Simulation summary

| formula | system | method | remark | result |
|---|---|---|---|---|
| single Ta atom on Te-deficient freestanding monolayer 1H-MoTe2, one Te atom removed from the top surface | adatom arriving from the upper side, at its relaxed position | r²SCAN+rVV10 | this method missed its lab check | z coordinate relative to the sheet's mid-plane 1.80 angstrom |
| Mn single atom + V_Se(top) in free-standing InSe monolayer | at the site of strongest binding | r²SCAN+rVV10 | - | z coordinate relative to the sheet's mid-plane 0.35 angstrom; Bader effective charge of Mn, positive for electron loss 0.29 e; Hirshfeld spin population of Mn, N↑ − N↓ 3.33 μ_B; total magnetic moment 3 μ_B; shortest Mn–In distance d_min 2.59 angstrom |
| single Mn atom on S-deficient freestanding monolayer 1H-TaS2, one S atom removed from the top surface | adatom arriving from the upper side, at its relaxed position | rev-vdW-DF2 | the same calculation in r2SCAN+rVV10 missed its lab check | z coordinate relative to the sheet's mid-plane 2.03 angstrom |
| Ga single atom + V_Se(top) in free-standing GaSe monolayer | at the site of strongest binding | r²SCAN+rVV10 | - | z coordinate relative to the sheet's mid-plane 1.56 angstrom; Bader effective charge of Ga, positive for electron loss 0.08 e; Hirshfeld spin population of Ga, N↑ − N↓ 0.25 μ_B; total magnetic moment 1 μ_B; shortest Ga-Ga distance 2.36 angstrom |
| single Pt atom on S-deficient freestanding monolayer 1H-NbS2, one S atom removed from the top surface | at the saddle point for penetration through the sheet | rev-vdW-DF2 | - | z coordinate relative to the sheet's mid-plane -0.24 angstrom; Bader effective charge of Pt, positive for electron loss -0.29 e; Hirshfeld spin population of Pt, N↑ − N↓ 0.00 μ_B; total magnetic moment 0 μ_B; shortest Pt–S distance d_min 2.31 angstrom; shortest Pt–Nb distance d_min 2.68 angstrom |
| single Pd atom on unsupported 1H-phase MoS2 monolayer with one substitutional O at an upper-face S site | at the saddle point for penetration through the sheet | r²SCAN+rVV10 | the top is a crossing of two electronic states | z coordinate relative to the sheet's mid-plane -0.26 angstrom; Bader effective charge of Pd, positive for electron loss 0.03 e; shortest Pd–S distance d_min 2.28 angstrom; shortest Pd–Mo distance d_min 2.41 angstrom; deformation energy of the sheet 7.06 eV |
| single Li atom on unsupported 1H-phase MoS2 monolayer with one substitutional O at an upper-face S site | adatom arriving from the upper side, at its relaxed position | r²SCAN+rVV10 | this method missed its lab check | z coordinate relative to the sheet's mid-plane 2.66 angstrom |
| one Ni atom on free-standing monolayer GaSe with one Se vacancy in the upper face | where it lands from below | r²SCAN+rVV10 | this method missed its lab check | z coordinate relative to the sheet's mid-plane -1.94 angstrom |
| Ta adatom on a free-standing h-BN monolayer with a 21.8° 5-7 grain boundary with N-N bonds | at the site of strongest binding | r²SCAN+rVV10 | - | z coordinate relative to the sheet's mid-plane 1.29 angstrom; Bader effective charge of Ta, positive for electron loss 1.80 e; Hirshfeld spin population of Ta, N↑ − N↓ 0.92 μ_B; total magnetic moment 1 μ_B; shortest Ta–N distance d_min 1.94 angstrom; shortest Ta–B distance d_min 2.22 angstrom |
| Bi single atom + V_S(top) in free-standing 1T-SnS2 monolayer | at the saddle point for penetration through the sheet | r²SCAN+rVV10 | - | z coordinate relative to the sheet's mid-plane 1.55 angstrom; Bader effective charge of Bi, positive for electron loss 0.35 e; Hirshfeld spin population of Bi, N↑ − N↓ 0.38 μ_B; total magnetic moment 1 μ_B; shortest Bi–S distance d_min 2.62 angstrom; shortest Bi–Sn distance d_min 2.96 angstrom |
| W adatom on a free-standing h-BN monolayer with a 21.8° 5-7 grain boundary with N-N bonds | adsorption site on approach from below | r²SCAN+rVV10 | this method missed its lab check | z coordinate relative to the sheet's mid-plane -2.67 angstrom |
| Fe single atom + V_S(top) in free-standing 1T-SnS2 monolayer | adatom arriving from the upper side, at its relaxed position | r²SCAN+rVV10 | this method missed its lab check | z coordinate relative to the sheet's mid-plane 0.91 angstrom |
| K single atom + V_S(top) in free-standing 1T-TiS2 monolayer | adsorption site on approach from below | r²SCAN+rVV10 | this method missed its lab check | z coordinate relative to the sheet's mid-plane -3.68 angstrom |
| one Y atom on free-standing monolayer 1H-WS2 with two neighbouring S vacancies in the upper face | at the transition state for passing through | r²SCAN+rVV10 | - | z coordinate relative to the sheet's mid-plane -0.14 angstrom; Bader effective charge of Y, positive for electron loss 1.54 e; Hirshfeld spin population of Y, N↑ − N↓ 0.08 μ_B; total magnetic moment 1 μ_B; shortest Y–S distance d_min 2.56 angstrom; shortest Y–W distance d_min 2.62 angstrom |
| single Rh atom on unsupported 1H-phase MoS2 monolayer with a Mo vacancy and three of the S atoms bonded to it also missing, cut from the upper face | adatom arriving from the upper side, at its relaxed position | r²SCAN+rVV10 | this method missed its lab check | z coordinate relative to the sheet's mid-plane 0.02 angstrom |
| Ir single atom + V_S(top) in free-standing 1T-PtS2 monolayer | at the saddle point for penetration through the sheet | r²SCAN+rVV10 | - | z coordinate relative to the sheet's mid-plane 0.17 angstrom; Bader effective charge of Ir, positive for electron loss 0.32 e; Hirshfeld spin population of Ir, N↑ − N↓ 0.02 μ_B; total magnetic moment 1 μ_B; shortest Ir–S distance d_min 2.21 angstrom; shortest Ir–Pt distance d_min 2.50 angstrom |